Calculated properties

The (001) surface of NiCuTe [P4/nmm] (5.8 Å film) was studied in DFT (PBEsol), where its WF equals 4.46 eV.
Within HISS, the monoclinic ZrTe2(110) surface [C2/m, monoclinic] (film 10.7 angstroms in thickness) is found to have a WF of 4.56 eV.
the orthorhombic Y2Al(010) surface [Pnma, orthorhombic] (film 5.1 angstroms in thickness) was studied in DFT (r2SCAN), where its WF equals 3.10 eV.
Within hybrid DFT (HSE06), the tetragonal MgNb2Ir2(100) surface [P4/mbm, tetragonal] (film 11.5 angstroms in thickness) is found to have a WF of 4.03 eV.
the tetragonal MnFe2Ni3(100) surface [P4/nmm, tetragonal] (film 5.2 angstroms in thickness) was studied in DFT (LDA), where its WF equals 4.66 eV.
the monoclinic CaMg2Cu2(001) surface [C2/m, monoclinic] (film 10.0 angstroms in thickness) was studied in HSE12s, where its WF equals 3.30 eV.
A (001) film of MoCo2 (about 8 Å thick ({0001} on the underlying hexagonal axes)) was studied in DFT (r2SCAN) (remark: doubtful), where its WF equals 4.72 eV.
the monoclinic Pd8SbP2(100) surface [C2/m, monoclinic] (film 7.1 angstroms in thickness) was studied in DFT (LDA), where its WF equals 4.86 eV.